Calculated properties

| formula | case | functional | remark | result |
|---|---|---|---|---|
| a-HfSiO (atomic ratio Hf:Si:O = 16.7:16.7:66.7) | Te_{Hf}, mean of the individual site values | HSE06 hybrid DFT | this method failed its lab check; a learned potential made the glass | effective Hubbard U in charge state +1 -0.60 eV; effective Hubbard U in charge state 0 3.41 eV |
| a-GeO (atomic ratio Ge:O = 33.3:66.7) | Rh_{Ge}, mean of the individual site values | HSE06 hybrid DFT | this method failed its lab check; a learned potential made the glass | effective Hubbard U in charge state 0 1.70 eV; effective Hubbard U in charge state -1 1.66 eV |
| amorphous Y2O3 | Zr on Y's site, mean over sites | HSE06 hybrid DFT | this method failed its lab check; a learned potential made the glass; only 3 of 6 sites gave a value | effective Hubbard U in charge state 0 0.05 eV |
| a-TeO (atomic ratio Te:O = 33.3:66.7) | Cu_{i}, mean of the individual site values | HSE06 hybrid DFT | this method failed its lab check; a learned potential made the glass; only 1 of 6 sites gave a value | effective Hubbard U in charge state +2 0.91 eV |